Relaxed structures from a DFT study of the ligand transfer F* + AlCl3 → Cl* + AlFCl2, which hands Cl to a top Al atom (originally bonded to 2 O and 2 F) on amorphous Al2O3 with 7.2 F per nm²

They can include metastable forms and reference structures, such as a clean host or a free molecule. Learned potentials proposed many of the starting structures, and made any amorphous part.

A slab (Al37Cl3F8H6O53), relaxed in r2SCAN+rVV10 with the first 52 atoms held:
107
Lattice="10.3634 0 0 -0.0736 10.699 0 0 0 27.5" pbc="T T F"
H 0.559 4.656 6
H 9.607 0.713 6.199
H 5.632 10.403 6.731
O 0.467 5.129 6.829
O 9.748 10.666 6.761
H 9.216 6.821 7.071
O 5.081 10.394 7.52
H 5.85 3.325 7.611
H 1.074 0.032 7.696
O 8.667 6.339 7.703
O 9.895 2.857 7.856
O 7.309 9.059 7.923
O 7.394 1.112 8.008
O 5.21 2.731 8.013
O 2.407 3.369 8.13
Al 9.449 4.684 8.081
Al 1.776 5.05 8.104
O 2.843 6.349 8.106
Al 8.641 10.293 8.097
O 1.708 0.529 8.281
Al 1.059 2.227 8.485
Al 5.694 1.061 8.626
O 7.882 4.029 8.639
O 9.609 8.793 8.656
Al 8.473 2.212 8.85
Al 5.698 9.097 8.78
Al 8.071 7.672 8.858
O 3.776 9.044 9.201
Al 3.864 3.176 9.336
O 0.419 4.942 9.326
O 9.387 0.712 9.424
Al 3.141 7.388 9.432
O 4.031 1.361 9.509
O 6.329 7.542 9.528
Al 2.936 10.63 9.5
O 5.972 10.427 9.972
Al 6.879 4.149 10.114
O 0.801 2.328 10.245
O 5.134 4.168 10.174
Al 10.305 8.272 10.16
O 1.593 7.613 10.329
O 9.011 7.104 10.36
O 7.605 2.534 10.503
O 2.728 4.054 10.619
Al 0.226 0.58 10.739
O 4.096 6.629 10.674
Al 0.954 4.024 10.781
O 1.936 10.629 10.955
O 7.274 5.504 11.122
Al 5.875 6.843 11.183
O 9.971 9.604 11.252
Al 4.009 4.947 11.604
Al 8.879 5.875 11.704
Al 5.922 10.153 11.653
O 10.052 4.503 11.905
Al 8.105 1.865 12.075
Al 1.964 7.377 12.057
O 6.34 8.461 12.162
O 9.809 1.263 12.254
O 2.358 5.785 12.452
O 6.984 0.589 12.559
O 5.296 5.867 12.565
O 4.453 10.597 12.574
Al 2.624 10.457 12.679
O 0.279 7.592 12.808
O 2.844 8.561 13.032
Al 10.027 9.278 12.963
O 3.736 3.945 13.141
O 2.385 1.55 13.189
O 8.05 3.214 13.185
O 8.789 5.909 13.539
Al 0.666 1.294 13.617
O 0.971 10.256 13.56
Al 9.619 4.13 13.76
Al 6.939 8.575 13.86
Al 5.504 0.538 13.979
Al 2.515 4.939 14.041
O 8.61 9.237 13.991
O 5.503 2.287 14.096
Al 3.679 2.455 14.076
Al 5.299 5.883 14.277
Al -0.024 6.669 14.333
O 0.766 5.124 14.401
O 0.042 2.637 14.49
Al 6.989 3.109 14.627
O 6.593 7.094 14.68
Al 2.991 7.906 14.7
O 3.614 6.246 14.784
O 6.39 10.01 14.78
F 3.955 0.782 14.947
O 6.285 4.681 15.072
F 1.308 7.647 15.168
F 2.796 3.474 15.255
Al 7.763 5.778 15.342
Al 8.061 10.573 15.306
F 9.818 0.385 15.484
O 7.778 1.669 15.486
O 8.662 4.159 15.455
F 9.239 6.902 15.679
F 3.842 8.928 15.651
Al 9.342 2.512 15.928
F 8.059 9.485 16.73
F 9.902 2.405 17.462
Cl 7.236 6.414 17.577
Al 8.186 8.379 18.134
Cl 10.234 8.141 18.447
Cl 6.953 9.22 19.578

A slab (Al37Cl3F8H6O53), relaxed in r2SCAN+rVV10 with the first 52 atoms held:
107
Lattice="10.3634 0 0 -0.0736 10.699 0 0 0 27.5" pbc="T T F"
H 0.559 4.656 6
H 9.607 0.713 6.199
H 5.632 10.403 6.731
O 0.467 5.129 6.829
O 9.748 10.666 6.761
H 9.216 6.821 7.071
O 5.081 10.394 7.52
H 5.85 3.325 7.611
H 1.074 0.032 7.696
O 8.667 6.339 7.703
O 9.895 2.857 7.856
O 7.309 9.059 7.923
O 7.394 1.112 8.008
O 5.21 2.731 8.013
O 2.407 3.369 8.13
Al 9.449 4.684 8.081
Al 1.776 5.05 8.104
O 2.843 6.349 8.106
Al 8.641 10.293 8.097
O 1.708 0.529 8.281
Al 1.059 2.227 8.485
Al 5.694 1.061 8.626
O 7.882 4.029 8.639
O 9.609 8.793 8.656
Al 8.473 2.212 8.85
Al 5.698 9.097 8.78
Al 8.071 7.672 8.858
O 3.776 9.044 9.201
Al 3.864 3.176 9.336
O 0.419 4.942 9.326
O 9.387 0.712 9.424
Al 3.141 7.388 9.432
O 4.031 1.361 9.509
O 6.329 7.542 9.528
Al 2.936 10.63 9.5
O 5.972 10.427 9.972
Al 6.879 4.149 10.114
O 0.801 2.328 10.245
O 5.134 4.168 10.174
Al 10.305 8.272 10.16
O 1.593 7.613 10.329
O 9.011 7.104 10.36
O 7.605 2.534 10.503
O 2.728 4.054 10.619
Al 0.226 0.58 10.739
O 4.096 6.629 10.674
Al 0.954 4.024 10.781
O 1.936 10.629 10.955
O 7.274 5.504 11.122
Al 5.875 6.843 11.183
O 9.971 9.604 11.252
Al 4.009 4.947 11.604
Al 5.934 10.042 11.62
Al 8.883 5.909 11.684
O 10.012 4.51 11.886
Al 1.954 7.316 12.034
Al 8.158 1.864 12.063
O 6.393 8.423 12.216
O 9.833 1.251 12.279
O 2.35 5.715 12.404
O 7.013 0.548 12.47
O 5.278 5.876 12.57
O 4.489 10.557 12.6
O 0.286 7.496 12.676
Al 2.614 10.428 12.696
Al 10.053 9.186 12.922
O 2.823 8.538 12.975
O 7.938 3.129 13.227
O 3.746 3.995 13.3
O 2.474 1.415 13.494
O 8.648 5.903 13.499
O 0.961 10.193 13.509
Al 5.745 0.548 13.745
Al 9.612 4.22 13.737
Al 0.621 1.223 13.794
Al 7.056 8.503 13.956
O 8.812 8.579 13.97
Al 2.363 5.043 14.07
Al 3.588 2.555 14.324
O 0.125 2.818 14.346
Al 5.148 5.88 14.282
Al 10.055 6.915 14.343
O 5.389 2.108 14.365
O 0.619 5.378 14.388
Al 6.962 3.091 14.74
Al 2.826 8.023 14.687
O 3.486 6.379 14.788
O 6.475 7.069 14.775
O 6.443 10.019 14.765
O 6.181 4.662 15.032
Al 7.684 5.696 15.102
F 1.122 7.843 15.15
F 10.097 0.746 15.326
F 2.575 3.713 15.321
O 8.571 4.113 15.387
F 3.575 9.246 15.51
O 7.727 1.733 15.707
Al 9.447 2.47 15.821
F 8.994 6.701 15.819
F 3.494 1.503 15.921
Al 7.305 0.097 16.185
F 8.313 9.763 16.855
F 10.038 2.593 17.35
Al 3.993 1.615 17.581
Cl 5.663 0.089 17.72
Cl 4.938 3.479 17.775
Cl 2.514 0.954 18.861

A slab (Al36ClF7H6O53), relaxed in r2SCAN+rVV10 with the first 52 atoms held:
103
Lattice="10.3634 0 0 -0.0736 10.699 0 0 0 27.5" pbc="T T F"
H 0.559 4.656 6
H 9.607 0.713 6.199
H 5.632 10.403 6.731
O 0.467 5.129 6.829
O 9.748 10.666 6.761
H 9.216 6.821 7.071
O 5.081 10.394 7.52
H 5.85 3.325 7.611
H 1.074 0.032 7.696
O 8.667 6.339 7.703
O 9.895 2.857 7.856
O 7.309 9.059 7.923
O 7.394 1.112 8.008
O 5.21 2.731 8.013
O 2.407 3.369 8.13
Al 9.449 4.684 8.081
Al 1.776 5.05 8.104
O 2.843 6.349 8.106
Al 8.641 10.293 8.097
O 1.708 0.529 8.281
Al 1.059 2.227 8.485
Al 5.694 1.061 8.626
O 7.882 4.029 8.639
O 9.609 8.793 8.656
Al 8.473 2.212 8.85
Al 5.698 9.097 8.78
Al 8.071 7.672 8.858
O 3.776 9.044 9.201
Al 3.864 3.176 9.336
O 0.419 4.942 9.326
O 9.387 0.712 9.424
Al 3.141 7.388 9.432
O 4.031 1.361 9.509
O 6.329 7.542 9.528
Al 2.936 10.63 9.5
O 5.972 10.427 9.972
Al 6.879 4.149 10.114
O 0.801 2.328 10.245
O 5.134 4.168 10.174
Al 10.305 8.272 10.16
O 1.593 7.613 10.329
O 9.011 7.104 10.36
O 7.605 2.534 10.503
O 2.728 4.054 10.619
Al 0.226 0.58 10.739
O 4.096 6.629 10.674
Al 0.954 4.024 10.781
O 1.936 10.629 10.955
O 7.274 5.504 11.122
Al 5.875 6.843 11.183
O 9.971 9.604 11.252
Al 4.009 4.947 11.604
Al 5.906 10.123 11.649
Al 8.89 5.891 11.679
O 10.034 4.493 11.903
Al 1.989 7.335 12.037
Al 8.092 1.86 12.082
O 9.794 1.279 12.245
O 6.335 8.456 12.199
O 2.368 5.737 12.418
O 6.951 0.589 12.541
O 5.287 5.871 12.578
O 4.433 10.581 12.574
O 0.321 7.495 12.702
Al 2.588 10.453 12.692
Al 10.046 9.176 12.932
O 2.825 8.541 13.037
O 8.029 3.183 13.237
O 3.72 3.944 13.181
O 2.31 1.521 13.267
O 8.701 5.896 13.498
O 0.944 10.206 13.553
Al 0.545 1.231 13.687
Al 9.626 4.15 13.745
Al 5.523 0.529 13.936
Al 7.027 8.546 13.897
O 8.767 8.586 13.919
Al 2.429 4.946 14.033
O 5.481 2.274 14.116
Al 3.63 2.439 14.098
Al 5.192 5.906 14.29
Al 10.15 6.816 14.319
O 0.676 5.238 14.382
O -0.001 2.651 14.548
Al 6.928 3.134 14.65
Al 2.873 7.922 14.715
O 3.509 6.262 14.796
O 6.49 7.111 14.75
O 6.537 10.067 14.77
F 3.983 0.737 14.948
F 9.466 0.279 14.983
O 6.232 4.712 15.066
Al 7.718 5.789 15.089
F 1.164 7.735 15.168
F 2.712 3.475 15.259
O 8.637 4.27 15.444
F 3.719 8.917 15.704
Al 7.905 0.131 15.76
O 7.698 1.897 15.753
F 9.07 6.771 15.788
Al 9.305 2.736 15.994
F 10.005 2.414 17.437
Cl 8.039 9.832 17.574

A slab (Al37Cl3F8H6O53), relaxed in r2SCAN+rVV10 with the first 52 atoms held:
107
Lattice="10.3634 0 0 -0.0736 10.699 0 0 0 27.5" pbc="T T F"
H 0.559 4.656 6
H 9.607 0.713 6.199
H 5.632 10.403 6.731
O 0.467 5.129 6.829
O 9.748 10.666 6.761
H 9.216 6.821 7.071
O 5.081 10.394 7.52
H 5.85 3.325 7.611
H 1.074 0.032 7.696
O 8.667 6.339 7.703
O 9.895 2.857 7.856
O 7.309 9.059 7.923
O 7.394 1.112 8.008
O 5.21 2.731 8.013
O 2.407 3.369 8.13
Al 9.449 4.684 8.081
Al 1.776 5.05 8.104
O 2.843 6.349 8.106
Al 8.641 10.293 8.097
O 1.708 0.529 8.281
Al 1.059 2.227 8.485
Al 5.694 1.061 8.626
O 7.882 4.029 8.639
O 9.609 8.793 8.656
Al 8.473 2.212 8.85
Al 5.698 9.097 8.78
Al 8.071 7.672 8.858
O 3.776 9.044 9.201
Al 3.864 3.176 9.336
O 0.419 4.942 9.326
O 9.387 0.712 9.424
Al 3.141 7.388 9.432
O 4.031 1.361 9.509
O 6.329 7.542 9.528
Al 2.936 10.63 9.5
O 5.972 10.427 9.972
Al 6.879 4.149 10.114
O 0.801 2.328 10.245
O 5.134 4.168 10.174
Al 10.305 8.272 10.16
O 1.593 7.613 10.329
O 9.011 7.104 10.36
O 7.605 2.534 10.503
O 2.728 4.054 10.619
Al 0.226 0.58 10.739
O 4.096 6.629 10.674
Al 0.954 4.024 10.781
O 1.936 10.629 10.955
O 7.274 5.504 11.122
Al 5.875 6.843 11.183
O 9.971 9.604 11.252
Al 4.009 4.947 11.604
Al 8.887 5.894 11.7
Al 5.921 10.108 11.65
O 10.035 4.488 11.918
Al 1.977 7.325 12.03
Al 8.096 1.852 12.08
O 9.814 1.34 12.19
O 6.364 8.437 12.214
O 2.363 5.731 12.421
O 6.943 0.594 12.515
O 5.287 5.86 12.571
O 0.293 7.481 12.644
O 4.422 10.525 12.566
Al 2.576 10.422 12.684
O 2.807 8.52 13.039
Al 10 9.185 12.95
O 2.283 1.512 13.222
O 3.724 3.951 13.198
O 8.05 3.158 13.293
Al 0.518 1.22 13.638
O 8.679 5.822 13.554
O 0.931 10.195 13.559
Al 9.648 4.131 13.767
O 8.796 8.403 13.946
Al 7.03 8.505 13.939
Al 5.476 0.447 13.952
O 5.398 2.201 14.024
Al 2.426 4.947 14.037
Al 3.579 2.411 14.06
Al 5.187 5.848 14.278
Al 10.114 6.837 14.253
F 9.132 0.196 14.367
O 0.675 5.24 14.382
O -0.018 2.597 14.589
Al 6.816 3.021 14.559
Al 2.87 7.897 14.715
O 6.543 10.042 14.746
O 3.515 6.237 14.802
O 6.468 7.059 14.772
F 3.927 0.699 14.943
O 6.262 4.622 15.003
F 1.148 7.737 15.11
F 2.671 3.438 15.241
Al 7.656 5.757 15.188
O 8.833 4.322 15.594
Al 8.012 0.119 15.744
O 7.602 1.905 15.718
F 3.717 8.894 15.701
F 9.185 6.705 15.841
Al 9.283 2.527 16.037
F 9.632 0.93 16.619
Al 9.497 5.074 17.151
Cl 7.881 9.393 17.306
F 9.737 3.332 17.572
Cl 7.516 5.663 17.805
Cl 0.905 5.895 17.874
